Formula  Space group  Method  θ_D from elastic constants [K]
TaIr  P4/mmm  vdW-DF3-opt1  324.8